Calculated properties

[rev-vdW-DF2] Ru(0001) slab with adsorbed cyclo[C(C(C)2)CHCHC(CH2)CHCH]: net Bader charge of the adsorbate = -1.38 e, adsorbate-induced work function change, one adsorbate per 1.59 nm² = -0.61 eV, largest harmonic frequency of the adsorbed species = 3078 cm⁻¹